Calculated properties

[a mean-field microkinetic model on r²SCAN+rVV10//rev-vdW-DF2 (worse than guessing on published processes)] ABC-type thermal ALD of Rh on Rh(211) (A = CpRh(CO)2, B = O3, C = H2), doses: 10 Pa for 2 s then 100 Pa for 10 s then 100 Pa for 10 s, with 5 s purges (remark: this model missed its lab check; every site acts as a step edge in the model; the precursor already loosens a ligand as it lands; the model has no sink for the precursor's carbon, so any that stays limits growth; saturation is unsure, as dense layers rebuild the surface; the slab's lower magnetic state isn't used; no growth of Rh; that may be false, as this functional puts deposition too far uphill): net Rh growth per cycle at 100 °C = 0.00 atoms/nm²